DFT results

- LaAsO4 (space group I41/a): r²SCAN energy offset between the first and second valence bands 0.00 eV
- rhombohedral CaSrNBr (space group No. 160): r²SCAN energy offset between the first and second valence bands 0.01 eV
- tetragonal La₄Si₂O₇S₃ (space group No. 141): r²SCAN energy offset between the first and second valence bands 0.00 eV
- orthorhombic AuYSe₂ (space group No. 40): r²SCAN energy offset between the first and second valence bands 0.09 eV
- orthorhombic NaKS₃ (space group No. 36): r²SCAN+rVV10 energy offset between the first and second valence bands 0.03 eV
- monoclinic MoLaO₄Cl (space group No. 12): r²SCAN energy offset between the first and second valence bands 0.18 eV
- monoclinic BiAc₂K₃O₆ (space group No. 12): r²SCAN energy offset between the first and second valence bands 0.44 eV
- Ba3Ta2S8 (space group R-3m): r²SCAN+rVV10 energy offset between the first and second valence bands 0.11 eV
- orthorhombic NbCs₂O₄H (space group No. 36): r²SCAN energy offset between the first and second valence bands 0.00 eV
- orthorhombic CaRbI₃ (space group No. 63): r²SCAN+rVV10 energy offset between the first and second valence bands 0.00 eV
- tetragonal CdMgS₂ (space group No. 115): r²SCAN energy offset between the first and second valence bands 0.00 eV
- cubic IrKRb₂F₆ (space group No. 225): r²SCAN energy offset between the first and second valence bands 0.00 eV